Simulation summary

## trigonal HfSnS4 (P3m1, #156), substitutional Nb on the Hf site (site 1 of 2), 1 of 6 replaced
vdW-DF2 results
net magnetic moment of the simulation cell (spin only): 0.980 μ_B
largest atomic spin magnetic moment: 0.617 μ_B

## SrSnO3 (Imma), Re substituting for Sr, 1 in 8
PBEsol results
remark: doubtful: the moment doesn't fit the electron count, so bands are partly filled on this k-mesh
net magnetic moment of the simulation cell (spin only): 3.961 μ_B
largest atomic spin magnetic moment: 2.076 μ_B

## lithium niobate-type magnesium metatitanate, substitutional P on the Mg site, 1 of 8 replaced
PBEsol results
net magnetic moment of the simulation cell (spin only): 1 μ_B
largest atomic spin magnetic moment: 0.178 μ_B

## monoclinic Ge7Si7C2 (Cm, #8), neutral H in an interstitial position, 32-atom supercell
rSCAN results
remark: doubtful: the moment doesn't fit the electron count, so bands are partly filled on this k-mesh
net magnetic moment of the simulation cell (spin only): 0.573 μ_B
largest atomic spin magnetic moment: 0.202 μ_B

## monoclinic Cd6SSe3Te2 (Pm, #6), substitutional Bi on the Te site (site 1 of 2), 1 of 8 replaced
r²SCAN results
net magnetic moment of the simulation cell (spin only): 1 μ_B
largest atomic spin magnetic moment: 0.230 μ_B

## trigonal InAl2PAs2 (P3m1, #156), neutral Al vacancy (site 3 of 4), 48-atom supercell
PBEsol results
remark: doubtful
net magnetic moment of the simulation cell (spin only): 0.974 μ_B

## rhombohedral Mn3WO6 (R3, #146), neutral O vacancy (site 2 of 2), 40-atom supercell
r²SCAN results
net magnetic moment of the simulation cell (spin only): 20 μ_B
largest atomic spin magnetic moment: 4.282 μ_B

## AuAl (Pnma), Fe substituting for Au, 6.25% Fe
r²SCAN results
remark: doubtful
net magnetic moment of the simulation cell (spin only): 1.573 μ_B

## M-type yttrium tantalate, substitutional H on the O site (3-fold site), 1 of 16 replaced
rev-vdW-DF2 results
net magnetic moment of the simulation cell (spin only): 1 μ_B

## trigonal Ba2BO3Br (P-3m1, #164), substitutional Ge on the B site, 1 of 6 replaced
PBEsol results
net magnetic moment of the simulation cell (spin only): 1 μ_B
largest atomic spin magnetic moment: 0.088 μ_B

## rhombohedral Na3CrH6 (R-3, #148), substitutional Mn on the Cr site, 1 of 7 replaced
r²SCAN results
net magnetic moment of the simulation cell (spin only): 20 μ_B
largest atomic spin magnetic moment: 2.285 μ_B

## rhombohedral Na3TeF (R-3m, #166), substitutional Sb on the Te site, 1 of 7 replaced
vdW-DF results
net magnetic moment of the simulation cell (spin only): 1 μ_B
largest atomic spin magnetic moment: 0.551 μ_B